DFT results

We ran r2SCAN+rVV10 on trigonal SrMg₂N₂(0001) on a tetragonal AgAlSe₂(103) substrate and found that its ideal work of separation is 0.67 J/m2, its minimum distance across the interface d_min is 1.81 Å and its interfacial dipole is -1.88 eV.
When P42/mnm MgF2(101) on P63/mmc MoSe2(0001) is calculated with r2SCAN+rVV10, the ideal work of separation is 0.28 J/m2, the minimum distance across the interface d_min is 3.08 Å and the interfacial dipole is 0.04 eV.